reaction Co(CH3NC(CH3)NCH2)* → Co* + CH3NC(CH3)NCH2* on Co/Si-terminated CoSi(100) precovered with 6.8 SiCl per nm², simulation cell of 1.17 nm² in the surface plane by r2SCAN+rVV10//rev-vdW-DF2 (remark: this method puts whole depositions too far uphill; the energy of spin polarization is rev-vdW-DF2's; the layer rearranges into a higher form than its reference, and a lower one may exist; an adsorbed state may be short-lived; the layer has a lower arrangement that the search missed; the slab's lower magnetic state isn't used) -> ΔE_rxn (species adsorbed separately) -0.48 eV
NiAl(110) with 1.1 Cl per nm² on the terrace, etch step *Ni + *Cl → NiCl(g) (the Ni is an adatom, and takes Cl from the terrace), lateral cell area of 0.92 nm² by RPBE//r2SCAN+rVV10 (remark: not checked against measurements; another form of the site takes a further ligand with no barrier; the open-shell product is less sure) -> overall reaction energy to the desorbed products 2.18 eV
amorphous SiO2 with 4.1 OH per nm², reaction O-[C4H12NSi]* + Zr(NMe2)4 → O-Zr(NMe2)3* + [C4H12NSi]NMe2 (Zr(NMe2)4 = tetrakis(dimethylamido)zirconium) at a full inhibitor layer of bis(dimethylamino)dimethylsilane (bound by SiMe2(NMe2)2 + H* → SiC4H12N* + C2H7N; 2.1 per nm²), 1.45 nm² cell by ωB97M-V//r2SCAN+rVV10 (remark: not checked against measurements; one patch of a glass that a learned potential made; the slab has a lower form) -> reaction energy from the separated reactants to the adsorbed products -0.20 eV, overall energy change of reaction from isolated reactants to isolated products -0.38 eV
AlN(0001), with NH2 on three in four of the top Al atoms and NH3 on the rest, reaction Mo(MeCp)(CO)2(NO) → Mo(MeCp)(CO)(NO)* + CO (Mo(MeCp)(CO)2(NO) = dicarbonyl(methylcyclopentadienyl)(nitrosyl)molybdenum), 1.00 nm² cell by ωB97M-V//r2SCAN+rVV10 (remark: not checked against measurements; the polar slab has an unscreened field) -> reaction energy from the separated reactants to the adsorbed products 0.01 eV, overall energy change of reaction from isolated reactants to isolated products 0.21 eV, by-product desorption energy 0.20 eV
the reaction CH3CH(CH3)OH* → CH3CH(CH3)O* + H* on Mo(110) by rev-vdW-DF2 (remark: not checked against measurements) -> ΔE_rxn (species adsorbed separately) -1.58 eV
Ir(PF₃)* → Ir* + PF₃* on the Ir(111) surface by r2SCAN+rVV10//rev-vdW-DF2 (remark: this method puts whole depositions too far uphill) -> ΔE_rxn (species adsorbed separately) -0.12 eV
reaction Al(N(CH3)2)(Cp)* → Al(Cp)* + N(CH3)2* on Al-terminated Al3Ta(110) by optB88-vdW//rev-vdW-DF2 (remark: this method puts whole depositions too far uphill) -> ΔE_rxn (species adsorbed separately) 0.42 eV
amorphous Si2N2O, reaction Si-O + HF → Si-F + H-O of one molecule with one Si-O bond, at one 1.63 Å bond picked for a low transition state, with the attacked Si bonded to 3 O and 1 N, and the leaving O to 2 Si at an angle of 122° to the bond by r2SCAN+rVV10 (remark: this method missed its lab check on reaction energies; a learned potential made the glass; the attacked bond doesn't fully break) -> ΔrE relative to the infinitely separated molecule and glass, negative if exoergic -0.76 eV
the reaction SiH* → H* + Si* on Ni-terminated δ-Ni2Si(100) (axes b < a < c) by r2SCAN+rVV10//rev-vdW-DF2 (remark: not checked against measurements; the surface itself rearranges) -> ΔE_rxn (species adsorbed separately) 0.17 eV
the reaction CH3NC(CH3)NCH2* → CH3CNCH3* + CH2N* on Al-terminated θ-CuAl2(001) by RPBE//rev-vdW-DF2 (remark: not checked against measurements) -> ΔE_rxn (species adsorbed separately) 0.04 eV
clean amorphous Al₂O₃, reaction SiMe3(NMe2) → SiC4H12N* + CH3* (SiMe3(NMe2) = (dimethylamino)trimethylsilane), lateral cell area: 1.11 nm² by rev-vdW-DF2//r2SCAN+rVV10 (remark: not checked against measurements; one patch of a glass that a learned potential made) -> reaction energy from the separated reactants to the adsorbed products -2.30 eV
clean (0001) surface of cobalt, reaction [C5H7O2]* + Ru(tmm)(CO)3 → [C5H7O2]Ru(tmm)(CO)2* + CO (Ru(tmm)(CO)3 = tricarbonyl(trimethylenemethane)ruthenium) at a full inhibitor layer of acetylacetone (enol) (bound by Hacac → C5H7O2* + ½ H2; 2.7 per nm²), lateral cell area: 1.47 nm² by rev-vdW-DF2//r2SCAN+rVV10 (remark: not checked against measurements; the separated products may be too high) -> overall energy change of reaction from isolated reactants to isolated products 1.45 eV
amorphous Ta₂O₅ with 4.7 OH/nm², reaction O-H* + MoO2Cl2 → O-MoOCl2(OH)* at a full inhibitor layer of aniline (bound by aniline + OH* → C6H6N* + H2O; 3.9 per nm²), less one molecule per cell,, lateral cell area: 1.27 nm² by rev-vdW-DF2//r2SCAN+rVV10 (remark: not checked against measurements; one patch of a glass that a learned potential made; the slab has a lower form) -> reaction energy from the separated reactants to the adsorbed products -0.59 eV
amorphous WO3 with 4.1 OH per nm² (a model of tungsten's native oxide), reaction MoOCl4 → MoOCl3* + Cl*, 1.46 nm² cell by ωB97M-V//r2SCAN+rVV10 (remark: not checked against measurements; one patch of a glass that a learned potential made) -> reaction energy from the separated reactants to the adsorbed products -1.20 eV
AlBrI_ads → AlI_ads + Br_ads on aluminum-terminated Al₃Ti(110) by RPBE//rev-vdW-DF2 (remark: this method puts whole depositions too far uphill) -> ΔE_rxn (species adsorbed separately) 0.25 eV
clean (111) surface of copper, reaction [C4H4N]* + Hf(NMe2)4 → NMe2* + [C4H4N]Hf(NMe2)3* (Hf(NMe2)4 = tetrakis(dimethylamido)hafnium) at a full inhibitor layer of pyrrole (bound by pyrrole → C4H4N* + ½ H2; 4.0 per nm²), lateral cell area: 1.48 nm² by rev-vdW-DF2//r2SCAN+rVV10 (remark: not checked against measurements; a product has no bond to the surface, and might desorb) -> reaction energy from the separated reactants to the adsorbed products -0.08 eV
Ti(HI)NI₃* → TiNI₃* + HI* on N/Ti-terminated TiN(100) by rev-vdW-DF2 (remark: this method puts whole depositions too far uphill) -> ΔE_rxn (species adsorbed separately) -0.12 eV
SiBrI₂_ads → SiBrI_ads + I_ads on silicon-terminated NbSi₂(10-12) by rev-vdW-DF2 (remark: not checked against measurements) -> ΔE_rxn (species adsorbed separately) -0.53 eV
wurtzite-phase ZnO(0001) ALD starting surface with 5.6 bridging hydroxyls (OH) per nm², reaction O-H* + Hf(NEtMe)4 → O-Hf(NEtMe)3* + HNEtMe (first ligand exchange), 1.08 nm² slab cell by r2SCAN+rVV10 (remark: not checked against measurements; other bonds change too; the polar slab has an unscreened field) -> reaction energy after desorption of the gaseous product, relative to the separated reactants -2.77 eV, reaction energy from separated reactants to adsorbed products, before desorption -3.41 eV, product desorption energy 0.63 eV
a-Si₃N₄ with an areal density of 4.3 per nm² for NH₂ and 4.3 per nm² for NH, reaction Mo(CO)6 → Mo(CO)5* + CO at a full inhibitor layer of benzotriazole (bound by benzotriazole + NH2* → C6H4N3* + NH3; 3.4 per nm²), lateral cell area: 1.16 nm² by r2SCAN+rVV10 (remark: not checked against measurements; its edge-sharing tetrahedra may be unusually reactive; one patch of a glass that a learned potential made; the slab has a lower form) -> reaction energy from the separated reactants to the adsorbed products 1.19 eV, overall energy change of reaction from isolated reactants to isolated products 1.30 eV
amorphous HfO2 with 6.7 OH per nm², reaction [C6H13S]* + Hf(NMe2)4 → NMe2* + [C6H13S]Hf(NMe2)3 (Hf(NMe2)4 = tetrakis(dimethylamido)hafnium) at a full inhibitor layer of hexanethiol (bound by HexSH + OH* → C6H13S* + H2O; 4.2 per nm²), 1.19 nm² cell by optB88-vdW//r2SCAN+rVV10 (remark: not checked against measurements; one patch of a glass that a learned potential made; the separated products may be too high) -> overall energy change of reaction from isolated reactants to isolated products 1.92 eV
reaction RuCp2* → Ru(Cp)* + (Cp)* on Ru/Si-terminated CsCl-type RuSi(110) by optB88-vdW//rev-vdW-DF2 (remark: this method puts whole depositions too far uphill) -> ΔE_rxn (species adsorbed separately) -0.81 eV
otherwise clean Si(001)-(2×1) with one Sn substituent in the nearest equivalent top site unbonded to the site, reaction Cl* + H* → HCl(g) (recombinative desorption) at neighbouring atoms of two dimers in one row (Si-Cl and Si-H), 2.36 nm² slab cell by rev-vdW-DF2//r2SCAN+rVV10 (remark: not checked against measurements; a state with two lone dangling bonds may have a lower, spin-polarized form) -> reaction energy ΔEr to the isolated products 2.32 eV, reaction energy with products still adsorbed 1.93 eV, product desorption energy 0.39 eV
reaction ZrCl2* + H* → ZrCl* + HCl* on Si-terminated ZrSi2(021) (axes c < a < b) by r2SCAN+rVV10//rev-vdW-DF2 (remark: this method puts whole depositions too far uphill) -> ΔE_rxn (species adsorbed separately) 2.22 eV
elementary step SiHI₃* → SiHI₂* + I* on Si-terminated MoSi₂(10-11) (hexagonal phase) by r2SCAN+rVV10//rev-vdW-DF2 (remark: not checked against measurements; the surface itself rearranges; an adsorbate has partly split) -> ΔE_rxn (species adsorbed separately) -1.79 eV
the reaction CH2CH(CH)O* → CH2CH(C)O* + H* on Rh(211) by RPBE//rev-vdW-DF2 (remark: not checked against measurements) -> ΔE_rxn (species adsorbed separately) -0.62 eV
amorphous Si₂₈B₂₄N₅₄C₈H₁₀ cell representing SiBCN with 8 at.% H, reaction Si-N + H2O → Si-OH + H-N of one molecule with one Si-N bond, at one 1.81 Å bond picked for a low product, with the attacked Si bonded to 4 N, and the leaving N to 2 B and 1 Si at angles of 98° and 110° to the bond by r2SCAN on r2SCAN+rVV10 geometries (remark: the same calculation in r2SCAN+rVV10 missed its lab check on reaction energies; the glass is a bond-switching model; this glass's gap and easiest reactions may be those of defects; the molecule splits at another bond first) -> ΔrE relative to the infinitely separated molecule and glass, negative if exoergic -3.02 eV
hydroxylated ZrO₂(-111) in the monoclinic phase, with 4.5 bridging OH/nm², reaction C5H13O2Si* + H* → C3H8 + C2H6O2Si* at a full inhibitor layer of trimethoxy(propyl)silane (bound by Si(nPr)(OMe)3 + H* → SiC5H13O2* + CH4O; 2.3 per nm²), lateral cell area: 1.33 nm² by r2SCAN+rVV10 (remark: this method missed its lab check on layers' densities and losses; other bonds change too) -> energy of reaction to the separated products 0.70 eV
MoF₅_ads → MoF₄_ads + F_ads on silicon-terminated Mo₅Si₃(110) by rev-vdW-DF2 (remark: this method puts whole depositions too far uphill) -> ΔE_rxn (species adsorbed separately) -0.16 eV
surface reaction MoO(NH)(OH)(ads) → MoO(OH)N(ads) + H(ads) on the Mo/N-terminated (001) plane of β-Mo₂N by RPBE//rev-vdW-DF2 (remark: this method puts whole depositions too far uphill) -> ΔE_rxn (species adsorbed separately) -0.23 eV
a-HfSiO₄, reaction Si-O + H2 → Si-H + H-O of one molecule with one Si-O bond, lowest of all such bonds tested by r2SCAN on r2SCAN+rVV10 geometries (remark: the same calculation in r2SCAN+rVV10 missed its lab check on reaction energies; a learned potential made the glass; the search is unsure in glasses with a metal; the attacked bond doesn't fully break) -> ΔrE relative to the infinitely separated molecule and glass, negative if exoergic 0.31 eV
elementary step *Co(tmeda)Cl₂ + *AlH₃ → *Co(tmeda)Cl + *AlH₃Cl on CoAl(110) (Al/Co-terminated), tmeda: tetramethylethylenediamine by rev-vdW-DF2 (remark: this method puts whole depositions too far uphill) -> ΔE_rxn (species adsorbed separately) -0.78 eV